Simulation summary

## KHBr₂ [I4/mcm, no. 140], +4.5% shear, axes [001] and [100]
rSCAN results
electron effective mass m*: 0.35 m₀

## TlLiBr₂Cl₂ [Cm, no. 8]
rev-vdW-DF2 results
electron effective mass m*: 0.36 m₀

## C9H9ClN2O2 [P-1], +2.4% biaxial strain in the (001) plane
LDA results
electron effective mass m*: 2.66 m₀

## ordered Mg₀.₂₅Hg₀.₂₅Zn₀.₅S₀.₇₅Se₀.₂₅ [Cm, no. 8]
r²SCAN results
electron effective mass m*: 0.16 m₀

## CsCl-type cesium bromide, -2.4% (110) biaxial strain
EV93 results
electron effective mass m*: 0.38 m₀

## Li8SnPbO8 [Amm2], on the lattice of Li8SnGeO8
HSE06 results
electron effective mass m*: 0.60 m₀

## C₇H₁₁NO₅ [P1̄, no. 2]
HSE06+D3(BJ) results
remark: doubtful: the cell may not be fully relaxed
electron effective mass m*: 5.96 m₀

## C20H16Br2 [P-1], at 3 GPa
rVV10 results
electron effective mass m*: 1.25 m₀

## MnMg₄Se₄Te [I4̄, no. 82]
PBEsol results
electron effective mass m*: 0.16 m₀

## Li₂TeBr₆ [R3̄, no. 148]
HSE06+D3(BJ) results
remark: doubtful
electron effective mass m*: 1.03 m₀

## ordered Mg₂SeI₁.₅Br₀.₅ [Cm, no. 8]
r2SCAN+D3(BJ)-ATM results
remark: doubtful
electron effective mass m*: 0.40 m₀

## C₂₄H₂₈N₂O₄ [C2/c, no. 15], at p = 3 GPa
SCC-DFTB+LJ (tight binding) results
electron effective mass m*: 3.18 m₀